rev-vdW-DF2//r²SCAN+rVV10 predicts that the reaction OH* + PhPO3H2 → C6H6O3P* + H2O (PhPO3H2 = phenylphosphonic acid) on amorphous Al2O3 with 7.2 OH per nm² (1.11 nm² cell) (remark: r2SCAN+rVV10 missed its lab check on barriers; includes a surface proton's move; one patch of a glass that a learned potential made; the slab has a lower form) has an activation barrier (from the adsorbed state) of 0.45 eV. TASK on r²SCAN geometries predicts that β-Ga2O3:Ce (C2/m) with [Ce] = 1.6×10²¹ cm⁻³ (4.17% of the Ga sites) (dopants: neutral and periodic, site neighbors: 6 O, lattice: undoped r2SCAN, site symmetry: m, SOC: off) (remark: the same calculation in HSE06 missed its lab check; dopant states pin the Fermi level, so the carrier count is an estimate) has a calculated change in the band gap on doping (between the host-like band edges) of 0.161 eV. r²SCAN gives an O atom (bonded to 3 In and 1 Ga; 3.34 Å from the defect) at an O vacancy holding one H (charge +1; as H on metal; the missing O was bonded to 2 In and 1 Ga; nearest metals Ga at 1.9 Å, In at 2.3 Å, In at 2.6 Å, Zn at 2.8 Å and In at 3.1 Å) in amorphous InGaZnO4 generated with a cooling rate of 270 K/ps (remark: such values missed their lab check; a learned potential made the glass) a quadrupole coupling C_Q of ¹⁷O of 1.88 MHz and a field-gradient asymmetry η of 0.55. CCSD(T)//ωB97X-D3(BJ) gives the gas-phase dissociative ionization e⁻ + ZnH(OtBu) → ZnH⁺ + OtBu + 2 e⁻ (remark: not checked against measurements) a thermochemical threshold energy at 0 K of 11.92 eV.